Computed values

TASK predicts that interstitial H near the interface of amorphous HfO2 on amorphous SiO2 (3.8 Å into the amorphous HfO2 from interface 1, bonded to 1 O at charge +1, bonded to 3 Hf at charge -1) (remark: one site in one model; one charge is only metastable; the same calculation in HSE06 missed its lab check) has a (+1/0) charge transition level above the VBM of amorphous HfO2 of 5.64 eV. HSE gives an O vacancy near the interface of amorphous HfO2 on amorphous Al2O3 (0.5 Å into the amorphous HfO2 from interface 2, at a site bonded to 1 Al + 3 Hf) (remark: one site in one model; not converged with the cell's size; a lower structure may be missing; this method missed its lab check) a (+2/0) charge transition level above the VBM of amorphous HfO2 of 3.86 eV, a (+2/0) charge transition level below the CBM of amorphous HfO2 of 1.70 eV, a (+2/0) charge transition level above the VBM of amorphous Al2O3 of 3.61 eV and a (+2/0) charge transition level below the CBM of amorphous Al2O3 of 1.83 eV.